First-principles data

* Mg2Ag5Sn (Pbam), Al_i defect: r2SCAN meta-GGA (remark: with the framework broken) E_bind (single Al interstitial) -1.42 eV